Computed values

Formula, Space group, Method, Calculated band gap [eV]
Ge3Sb4, P6_3/m, PBE+D3(BJ), 0.00